Crystal & Symmetry & Functional & E_form [eV per atom] \\
\hline
trigonal NiPtSn2 & P-3m1, no. 164 & PBEsol & -0.47 \\